compound; system; method; remark; core-level C 1s binding energy (from the Fermi level, calibrated to one measured line) [eV]
clean RuAl(110) surface; C atom (bonded to 2 F, and to 2 Ru of the surface) of intact adsorbed CF2, surface coverage 1.00 nm⁻²; PBEsol ΔSCF on r2SCAN+rVV10 geometries; "its lab check passed, but had no case like this; at best metastable, as a reacted form is lower"; 286.91
(2×2) phase of fcc-site O on Ir(111) at 1/4 ML coverage; "C atom (in C4H10AlO; bonded to 3 H and Al) of reacted AlMe2(OiPr) (split into C4H10AlO (on Ir and O) and CH3 (on O)), surface coverage 0.98 nm⁻²"; r2SCAN ΔSCF on r2SCAN+rVV10 geometries; "its lab check passed, but had no case like this; other products may be lower"; 282.98